compound; symmetry; case; theory; remark; result
non-crystalline SiO2 with 4.1 surface OH groups per square nanometer; -; reaction O-H* + GeCl4 → O-GeCl3* + HCl, supercell area of 1.45 nm²; r2SCAN+rVV10; "one patch of a glass that a learned potential made; the slab has a lower form"; "d_TS(H–Cl) of the bond formed in the reaction 2.06 angstrom; d_TS(Ge–O) of the bond formed in the reaction 1.89 angstrom; d_TS(H–O) of the bond formed in the reaction 1.28 angstrom; O-H interatomic distance at the TS geometry (shorter of two bonds broken in the reaction) 0.99 angstrom; oxygen–hydrogen distance in the transition state for the longer of the two such bonds broken in the reaction 1.12 angstrom; d_TS(Ge–Cl) of the bond cleaved in the reaction 2.64 angstrom"
adsorbed SiF2I2 on silicon-terminated MoSi2(10-11) (hexagonal polymorph); -; -; rev-vdW-DF2; this method missed its lab check; "adsorption energy ΔE_ads (exothermic negative) -0.55 eV; ΔE_f [HF(g)/SiH4(g)/HI(g)/H2(g) reference] -4.31 eV"
(11-23)[1-100] symmetrical tilt boundary in hexagonal close-packed rhenium; -; -; r2SCAN; -; nearest-neighbor Re-Re distance (shortest) 2.51 angstrom
the second transition state in the aqueous cleavage of the Si-Si bond of Si(SiH3)(OH)2-SiH3 (a cluster model of silicon) by HO2⁻ (keeping its O-O bond); -; "3 further explicit waters, etchant at 1 mol/L, associative path; at this point: Si-Si breaks and H transfer"; B3LYP-D4/C-PCM; -; "silicon–silicon separation along the bond to the leaving group 3.373 angstrom; unsigned wavenumber of the imaginary mode 58 cm⁻¹"
shorted FeCAP made of (001)-oriented Pca21 Hf0.5Zr0.5O2 and W(110) electrodes; -; 8 cation planes thick, ordered alloy, bcc W strained to fit the film, single domain, polarization counted from cubic fluorite, with Si in place of all the outermost cations at its top interface, polarized toward the top interface, at the interface that the polarization points toward; r2SCAN+rVV10; "not checked against measurements; the film reconstructed here"; "area-normalised count of contacts from film oxygen to electrode tungsten 15.1 per nm²; closest O(film)···W(electrode) contact 2.03 angstrom; average length of interfacial contacts between O atoms of the film and W atoms of the electrode 2.18 angstrom; area-normalised count of contacts from film silicon to electrode tungsten 16.4 per nm²; closest Si(film)···W(electrode) contact 2.43 angstrom; average length of interfacial contacts between Si atoms of the film and W atoms of the electrode 2.76 angstrom"
Pca2_1 Hf0.5Zr0.5O2 (001) slab in vacuum (6 cation layers); -; polar axis c, Hf and Zr in alternate planes, with 2 × (F⁻ added on the positive face and O replaced by F on the negative face) per 26 Å² cell, faces named by its polarization as cut; HSE06 on r2SCAN+rVV10 geometries; "not checked against measurements; the film left that phase as it relaxed, and what it became depends on the search; the k-mesh can miss a band edge"; "ionisation potential at the positive polar surface 8.39 eV; ionization potential (IP) of the negative polar face 8.38 eV; EA of the positively polarized surface 2.98 eV; EA of the negatively polarized surface 2.98 eV; computed band-gap energy (counting any surface states) 5.41 eV"
fcc Ir; Fm-3m; interstitial N, in the lowest form on its migration path; r2SCAN; the same calculation in PBEsol missed its lab check; one third of the trace of the isotropic elastic dipole tensor, Tr(P)/3 (positive if the defect expands the lattice) 24.8 eV
rutile TiO2; -; (111) film at +3% biaxial strain, space group Cc, the ideal rutile cell's axes a ≤ b; PBEsol; "the same calculation in r2SCAN+rVV10 missed its lab check; functionals disagree on how polar it is; the cell is polar, so this may be a frozen ferroelectric's response; r2SCAN+rVV10 missed a lab check of how strain shifts anatase's soft mode; undoped rutile TiO2 comes out much too soft"; "soft-mode frequency along the a axis 105 cm⁻¹; frequency of the b-polarised soft phonon 105 cm⁻¹; soft-mode wavenumber along c 78 cm⁻¹; soft-mode fraction of the ionic dielectric constant along a 0.20; proportion of the ionic dielectric response along b arising from the soft phonon 0.20; relative weight of the soft mode in the phonon part of the permittivity (E ∥ c) 0.52"
layer of Cl adatoms on the (110) surface of IrAl with mixed Al-Ir termination; -; A = 1.02 nm²; optB88-vdW//rev-vdW-DF2; not checked against measurements; "integral formation energy per adsorbate at 1.0 nm⁻², referred to gaseous Cl2 -1.89 eV; integral formation energy per adsorbate at 2.9 nm⁻², referred to gaseous Cl2 -1.95 eV; integral formation energy per adsorbate at 4.9 nm⁻², referred to gaseous Cl2 -1.96 eV; integral formation energy per adsorbate at 5.9 nm⁻², referred to gaseous Cl2 -1.97 eV; integral formation energy per adsorbate at 6.8 nm⁻², referred to gaseous Cl2 -1.94 eV; integral formation energy per adsorbate at 7.8 nm⁻², referred to gaseous Cl2 -1.92 eV"
cyclo[CCCH2CH2CHCHCH2CH]* → cyclo[CCCH2CH2CCHCH2CH]* + H* on Ru(0001); -; -; rev-vdW-DF2; -; "d_TS(C-H), breaking bond 1.64 angstrom; magnitude of the imaginary frequency at the transition state in the rigid-slab approximation 769 cm⁻¹; Bader charge on the adsorbate in the transition state (net) -1.01 e; zero-point energy correction to the forward activation energy -0.13 eV"
gaseous Sn(CH2tBu)Cl3; -; name: trichloro(neopentyl)tin; binary-encounter-Bethe (BEB) theory on Hartree-Fock orbitals with an ωB97M-V threshold; not checked against measurements; "total ionisation cross section σ_ion for 12 eV electrons 0.194 Å²; total ionisation cross section σ_ion for 15 eV electrons 2.17 Å²; total ionisation cross section σ_ion for 20 eV electrons 7.91 Å²; total ionisation cross section σ_ion for 30 eV electrons 16.2 Å²; total ionisation cross section σ_ion for 50 eV electrons 23.2 Å²; total ionisation cross section σ_ion for 70 eV electrons 24.5 Å²"
clean (-111) surface of monoclinic HfO2; -; one impact of a neutral 35 eV Ar atom, incident along the normal, aimed at a point 0.1 Å from the middle of the widest gap between the top atoms, on a line that passes 0.30 Å from O 2.0 Å below the top and 1.78 Å from Hf 1.5 Å below the top, slab at 0 K, depths below the host's highest atom, negative above it; r2SCAN molecular dynamics; one trajectory, not a mean; potential energy change ΔV at 200.7 fs along the trajectory 16.90 eV